Computed values

LaY<sub>5</sub>N<sub>6</sub> (space group C2/m, no. 12), Sr replacing Y (SrY) (site 2 of 3), 1 of 20 replaced / PET-MAD-S 1.6 (machine-learned potential) / energy of substitution: 2.46 eV
SrLa<sub>2</sub>O<sub>4</sub> (space group Fd-3m, no. 227), Hf replacing La (HfLa), 1 of 8 replaced / HSE06 / energy of substitution: 0.84 eV
AgAl7 (space group R-3m), Ga substituting for Al (site 1 of 4), 1 in 28 / PBEsol / energy of substitution: 0.09 eV
L12 Ni3Sn, Re incorporated on the Sn sublattice, 1/8 substitution / AM05 (remark: doubtful: it includes the strain energy of another functional's geometry) / energy of substitution: 1.06 eV
Ni3In (space group Pm-3m), Be substituting for Ni, 1 in 24 / r2SCAN+rVV10 (remark: doubtful: it includes the strain energy of another functional's geometry) / energy of substitution: 0.03 eV
CaTlBr<sub>3</sub>, Na replacing Ca (NaCa) in a sheet, 1 of 6 replaced / HSE06 / energy of substitution: 3.95 eV
tantalum carbide (space group P6<sub>3</sub>/mmc, no. 194), Zr replacing Ta (ZrTa), 1 of 18 replaced / MACE-MPA-0 (machine-learned potential) / energy of substitution: 0.24 eV
HgGa<sub>4</sub>P<sub>4</sub>Se (space group Cm, no. 8), Sn replacing P (SnP) (site 1 of 4), 1 of 12 replaced / r²SCAN / energy of substitution: 1.85 eV